Simulation summary

freestanding monolayer h-BN, one impact of a neutral 5 eV Cl atom, incident along the normal, aimed at a point 0.1 Å from the highest B atom, on a line that passes 0.10 Å from B at the top and 1.38 Å from N at the top, slab at 0 K; r²SCAN molecular dynamics (remark: one trajectory, not a mean); greatest depth of the Cl (below the host's highest atom, negative above it): -1.53 Å; closest approach of the projectile to any B atom: 1.57 Å; closest approach of the projectile to any N atom: 2.25 Å; greatest recoil energy of any of the slab's B atoms: 1.20 eV; greatest recoil energy of any of the slab's N atoms: 0.86 eV